compound & symmetry & system & functional & remark & result \\
\hline
Ga₅PAs₂Sb₂ & I-4m2, #119 & - & SevenNet-0 (machine-learned potential) & without LO-TO splitting & highest optical phonon frequency at Γ 297 1/cm \\
Ti₂Co & I4/mcm, #140 & neutral cobalt vacancy (VCo), 24-atom cell & DFT-r2SCAN & - & near-Fermi-level density of states (DOS, window half-width ≈ 0.4 eV) 1.323 states/eV per atom \\
Li₂SiSe₂S & Cmc2₁, #36 & - & PET-OMat-S+D3(BJ) (machine-learned potential) & - & incompressibility 38 GPa \\
TaVMnOs & I4/mmm, #139 & - & MACE-MPA-0 (machine-learned potential) & - & polycrystalline shear wave velocity 2.356 km s⁻¹; Debye temperature from elastic constants 326.7 K \\
strontium disilicide (SrSi₂) & P-3m1, #164 & - & DFT-HSE06 & - & near-Fermi-level density of states (DOS, window half-width ≈ 0.4 eV) 0.140 states/eV per atom \\
ZrNbMn2 & P4/mmm & (110) surface, 8.7 Å film & optPBE-vdW & - & magnetic moment per atom 0.43 μB per atom \\
Ag2AlBO4 & I-4 & (100) surface, 4.8 Å film & DFT-PBEsol & - & electron affinity (EA) 3.38 eV \\
Pd₁₄InSb & P4/mmm, #123 & neutral antimony-on-palladium antisite defect (SbPd) (site 2 of 5), 32-atom cell & DFT-PBEsol & - & near-Fermi-level density of states (DOS, window half-width ≈ 0.4 eV) 0.907 states/eV per atom \\
CdHgSSe & Pmn2₁, #31 & neutral sulfur vacancy (VS), 32-atom cell, from the pure elements & DFT-HSE06 & - & formation energy E_f 1.77 eV \\
inverse perovskite Ba₃PbO & - & - & DFT-r2SCAN & - & polycrystalline longitudinal elastic wave velocity vl 3.429 km s⁻¹; polycrystalline shear wave velocity 2.063 km s⁻¹; Debye temperature from elastic constants 211.6 K \\
Rb₂PdCl₃I & Amm2, #38 & neutral chlorine vacancy (VCl) (site 1 of 2), 28-atom cell, from the pure elements & MACE-MPA-0 (machine-learned potential) & - & formation energy E_f 2.33 eV \\
RuNi₅ & Pmmn, #59 & (010) surface, 7.5 Å film & DFT-HSE06 & doubtful: it includes the strain energy of another functional's geometry & surface energy σ 1.83 J m⁻² \\
BSe & P-3m1 & sheet, 3 layers & r2SCAN+D4 & - & E_vac − E_VBM 5.33 eV \\
TiW2NbO8 & Cmmm & - & DFT-PBEsol & - & formation enthalpy -2.41 eV per atom \\
PtGeS & Pca2₁, #29 & (100) surface, 11.7 Å film & DFT-PBEsol & - & electron affinity (EA) 4.90 eV \\
Mg₂ScZn & I4/mmm, #139 & (100) surface, 4.5 Å film & DFT-r2SCAN & - & E_vac − EF 3.65 eV \\
VPt₃S₃Se₅ & Cm, #8 & ultrathin sheet, 2 layers & r2SCAN+D3(BJ) & - & cleavage energy 0.45 J m⁻² \\
Pb₄SSe₂Te & R3m, #160 & (11-20) surface, 10.8 Å film & DFT-HSE06 & - & theoretical energy band gap 1.20 eV \\
PdGeSe4 & P2/m & - & rVV10 & - & a 6.088 Å; length of lattice vector b 3.730 Å; c-axis lattice parameter 6.448 Å; density 5.943 g/cc; mean NN distance 2.569 Å; interaxial angle β in the conventional cell 109.2 degrees \\
LaAg₂Al₃ & P6/mmm, #191 & neutral aluminum-on-silver antisite defect (AlAg), 36-atom cell, from the pure elements & DFT-r2SCAN & - & formation energy E_f 0.53 eV \\
W₅Mo & C2/m, #12 & (100) surface, 4.7 Å film & EAM (force field) & - & surface energy σ 3.07 J m⁻² \\
NaAg3S2 & Fd-3m & Ni substituting for Ag, 1 in 12 & DFT-HSE06 & - & theoretical largest gap near EF 1.731 eV; theoretical occupied-unoccupied gap 1.731 eV; total spin magnetic moment of the cell 1 μ_B; maximum local spin moment 0.975 μ_B \\
InSiTe₃ & P-31m, #162 & ultrathin sheet, 2 layers & HSE12s & - & theoretical direct band gap 1.310 eV \\
ZrS3 & P21/m & I substituting for S (site 2 of 3), 1 in 24 & rev-vdW-DF2 & - & ΔE_sub 0.69 eV \\